Ti₂N₂O (Cmc2₁, No. 36), +0.75% biaxial strain parallel to (010)
functional: GLLB-SC
remark: doubtful
harmonic mean of the directional hole effective masses: 2.244 m_e

InS, 2D slab
functional: DFT (PBE)
remark: doubtful
harmonic mean of the directional hole effective masses: 3.917 m_e

MgZnGe₂O₆ (R3, No. 146), -1.2% uniaxial strain parallel to [112̄0]
functional: mBJ
harmonic mean of the directional hole effective masses: 2.268 m_e

InGa₄Sb₅ (Cm, No. 8)
functional: r2SCAN meta-GGA
remark: doubtful: the gap is so narrow that the bands may be inverted
harmonic mean of the directional hole effective masses: 0.045 m_e

zincblende AlAs, +1.6% biaxial strain parallel to (110)
functional: GLLB-SC
harmonic mean of the directional hole effective masses: 0.278 m_e

GaB4N5 (R3m), +2% biaxial strain in the (10-10) plane, other dimensions held
functional: r2SCAN meta-GGA
harmonic mean of the directional hole effective masses: 0.867 m_e
strain energy: 13.82 meV atom⁻¹
mean biaxial stress (tension positive): 15.97 GPa

WMoSeSTe₂ (P3m1, No. 156), -1.6% uniaxial strain parallel to [112̄0]
functional: DFT-LDA
harmonic mean of the directional hole effective masses: 1.184 m_e

WSe₂, 2D slab
functional: DFT (PBEsol)
harmonic mean of the directional hole effective masses: 0.436 m_e

SnSi₂C₃ (Cmc2₁, No. 36)
functional: DFT (PBEsol)
harmonic mean of the directional hole effective masses: 0.628 m_e
arithmetic mean of the Voigt and Reuss shear moduli: 144.7 GPa
Hill-averaged Young's modulus: 346.6 GPa
Poisson's ratio (Voigt–Reuss–Hill average): 0.198
theoretical Vickers hardness (Hv, empirical model): 21.84 GPa

Hf₃GeO₈ (C2/m, No. 12)
functional: DFT (PBEsol)
harmonic mean of the directional hole effective masses: 2.004 m_e

CdZn₂Se₃ (P3m1, No. 156), +1% uniaxial strain parallel to [112̄0]
functional: r2SCAN meta-GGA
harmonic mean of the directional hole effective masses: 0.365 m_e
strain energy: 0.465 meV atom⁻¹
uniaxial stress σ (positive in tension): 0.605 GPa

HfZrBr₄Cl₄ (P2, No. 3)
functional: GLLB-SC
remark: doubtful
harmonic mean of the directional hole effective masses: 1.742 m_e

In₂Sc₃Al₃N₈ (Cm, No. 8)
functional: DFT (PBE)
harmonic mean of the directional hole effective masses: 0.925 m_e

LiCu₇O₄ (P2/m, No. 10)
functional: DFT (PBEsol)
harmonic mean of the directional hole effective masses: 0.441 m_e

Sc₃Y₂Al₃N₈ (Cm, No. 8), -0.8% biaxial strain parallel to (010)
functional: r2SCAN meta-GGA
harmonic mean of the directional hole effective masses: 0.790 m_e
strain energy: 1.687 meV atom⁻¹
mean biaxial stress (tension positive): -2.792 GPa

W₂Mo₂S₇Se (Pm, No. 6), -2% uniaxial strain parallel to [010]
functional: WC
harmonic mean of the directional hole effective masses: 0.744 m_e

Hf₂SnS₃Se₃, 2D slab, biaxial in-plane strain ε = -1.5%
functional: r2SCAN meta-GGA
harmonic mean of the directional hole effective masses: 0.250 m_e
strain energy: 5.689 meV atom⁻¹
mean normal membrane stress (tension positive): -1.495 N/m

PbMg₅S₃Se₃ (Cm, No. 8), at 8 GPa
functional: DFT (PBEsol)
harmonic mean of the directional hole effective masses: 0.732 m_e

ScSi₂NbO₈ (I4̄m2, No. 119)
functional: LAK
harmonic mean of the directional hole effective masses: 2.480 m_e

BiS₂ (C2/m, No. 12), -0.8% uniaxial strain parallel to [100]
functional: DFT (PBEsol)
harmonic mean of the directional hole effective masses: 0.295 m_e
strain energy: 0.416 meV atom⁻¹
uniaxial stress σ (positive in tension): -0.689 GPa

ZnGaAlO₄ (Imma, No. 74), -2.4% biaxial strain parallel to (001)
functional: DFT (PBEsol)
harmonic mean of the directional hole effective masses: 1.652 m_e
strain energy: 9.887 meV atom⁻¹
mean biaxial stress (tension positive): -6.509 GPa

rutile-type CaBr₂ (P4₂/mnm, No. 136), -1% uniaxial strain parallel to [110]
functional: DFT (PBEsol)
harmonic mean of the directional hole effective masses: 1.596 m_e
strain energy: 0.540 meV atom⁻¹
uniaxial stress σ (positive in tension): -0.478 GPa

GeCSi₂O₈ (P3, No. 143)
functional: DFT (PBE)
harmonic mean of the directional hole effective masses: 2.002 m_e

Ta2O5 (Cmmm), -2% biaxial strain in the (100) plane
functional: DFT (PBE)
harmonic mean of the directional hole effective masses: 2.101 m_e
strain energy: 18.10 meV atom⁻¹
mean biaxial stress (tension positive): -10.18 GPa

GeSnO3 (Amm2)
functional: DFT (PBE)
harmonic mean of the directional hole effective masses: 1.775 m_e

Zn₄SnSiO₈ (I4̄, No. 82), cell parameters taken from Zn₄GeSiO₈
functional: DFT-LDA
harmonic mean of the directional hole effective masses: 2.390 m_e

Mo4Se3S5 (Cm), -2.4% biaxial strain in the (100) plane
functional: GFN1-xTB (tight binding)
remark: doubtful: it relaxed to a cell whose proportions differ from the given one's by over 8%
harmonic mean of the directional hole effective masses: 1.404 m_e
strain energy: 12.22 meV atom⁻¹
mean biaxial stress (tension positive): -4.529 GPa

gamma-Mg₂SiO₄, [001]–[110] shear strain: +3.6%
functional: DFT (PBE)
remark: doubtful
harmonic mean of the directional hole effective masses: 2.319 m_e

ZnGa2Se4 (I-4), on the lattice of CdGa2Se4
functional: GLLB-SC
harmonic mean of the directional hole effective masses: 0.428 m_e

MgZnSe2 (R3m)
functional: DFT-LDA
harmonic mean of the directional hole effective masses: 0.293 m_e

BaSrHf₂O₆ (Cmmm, No. 65)
functional: DFT (PBEsol)
harmonic mean of the directional hole effective masses: 1.196 m_e
arithmetic mean of the Voigt and Reuss shear moduli: 103.1 GPa
Hill-averaged Young's modulus: 256.3 GPa
Poisson's ratio (Voigt–Reuss–Hill average): 0.243
longitudinal wave velocity of the polycrystalline aggregate: 6.131 km/s

HfGe₂SiO₈ (Pm, No. 6), cell parameters taken from HfSn₂SiO₈
functional: DFT (PBE)
harmonic mean of the directional hole effective masses: 1.750 m_e